DFT results

the TaNbC$_2$(100) surface (C2/m) (15.7 Å thick layer) was studied in PBE, where its work function equals 3.62 eV. ScIn3N4 (Pm-3m) was studied in PBE, where its largest normal-mode wavenumber at the simulation cell's Brillouin-zone center equals 469.6 cm-1 and its energy relative to the composition-weighted average of ScN and InN in their Fm-3m forms equals 56.06 meV/atom. Within SevenNet-l3i5 (machine-learned potential), a neutral Fe monovacancy in B2 CoFe (Pm-3m) (32-atom simulation cell, Fe-rich chemical potentials) is found to have a defect formation enthalpy ΔH$_f$ of 1.54 eV. Within PBE+D3(BJ), a two-dimensional structure of In$_2$SeS (Cm) (2L) (remark: doubtful) is found to have an EA of 4.67 eV. Within PBEsol, S substituting for N (site 2 of 2) in Zr4CN3 (C2/m) (16.7% S) (remark: doubtful: the average over energy may be far from the value at the Fermi level itself, and can even change the other way) is found to have a DOS within ~0.4 eV of E$_F$ of 0.281 states/eV per atom. Within r2SCAN, HfSiC$_2$ (P3m1) is found to have a unit-cell parameter a of 3.305 Å and a c lattice constant of 11.07 Å. A two-dimensional structure of 1T-hafnium(IV) sulfide (P-3m1) (1 monolayer) was studied in r2SCAN+D3(BJ), where its energy of cleavage equals 0.33 J/m2. Within HSE06@PBE, a (100) slab of magnesium difluoride (MgF$_2$) (thickness ~9 Å, H replacing the outermost F atoms) is found to have an ionization energy of 7.42 eV. Within r2SCAN, the (11-20) surface plane of zinc germanium dinitride (ZnGeN$_2$) (R3m) (4.8 Å thick layer) is found to have an EA of 4.96 eV. Within PBE+D3(BJ), a sheet of AgInCl4 (C2/m, no. 12) (number of layers: 1) is found to have an ionization energy of 6.56 eV. Neutral B at an interstitial site in 6R-tantalum disulphide (24-atom simulation cell) was studied in r2SCAN+rVV10, where its DOS within ~0.4 eV of E$_F$ equals 0.388 states/eV per atom. MgZrN$_2$ (R-3m) was studied in PET-OMAD-S (machine-learned potential), where its mean atomic volume equals 11.3 Å3/atom. TiNbSi$_4$ (F222) was studied in PBEsol (remark: doubtful: it includes the strain energy of another functional's geometry), where its formation energy from the elements equals -0.66 eV per atom. Within PBE, CoPtAuCu (Pmm2) is found to have a unit-cell parameter a of 2.786 Å, a length of lattice vector b of 3.670 Å, a c lattice constant of 5.594 Å, a mass per unit volume of 14.94 g/cc, a mean distance to the closest neighbouring atom of 2.637 Å and a shortest interatomic contact of 2.608 Å. A sheet of InS (P63/mmc) (1 layer) was studied in vdW-DF-C09, where its ionization energy equals 6.41 eV. Within MEAM (force field), CoNi$_2$ (P-3m1) is found to have a mean atomic volume of 11.0 Å3/atom. A two-dimensional structure of 1T-vanadium(IV) telluride (1 monolayer) was studied in PBE, where its magnetization M equals 0.24 μ_B/atom. A neutral Si monovacancy (site 3 of 3) in Si$_3$Ge$_2$Sn (Imm2) (30-atom simulation cell) was studied in PBEsol, where its average displacement of first-nearest-neighbor atoms away from the defect site equals -0.466 Å and its displacement d$_{max}$ of the most displaced host atom equals 1.778 Å. Within Tersoff (force field), Si$_3$C (R3m) is found to have a mean atomic volume of 14.4 Å3/atom. the CsCl-type LiAg(110) surface (Pm-3m) (11.1 Å thick layer) was studied in r2SCAN+D3(BJ), where its surface energy γ equals 0.98 J/m2. the KSb(010) surface (P2$_1$/c) (10.6 Å thick layer) was studied in PBE, where its EA equals 3.08 eV. the zinc blende indium mononitride(110) surface (10.6 Å thick layer) was studied in PBEsol, where its mean distance to the closest neighbouring atom equals 2.115 Å, its slab thickness between the outermost nuclei equals 8.902 Å and its shortest interatomic contact equals 2.054 Å. Within PBEsol, Nb substituting for Sn in SnWO5 (Pmc21) (1 in 4) is found to have a unit-cell parameter a of 3.777 Å, a length of lattice vector b of 7.702 Å, a c lattice constant of 6.327 Å, an average distance from the dopant site to its 6 nearest neighbors of 1.992 Å and an atomic volume change ΔΩ/Ω$_0$ of -0.250 %. the hexagonal diamond elemental silicon(11-20) surface (5.7 Å film with H-terminated surfaces) was studied in PBEsol, where its ionization energy equals 5.20 eV.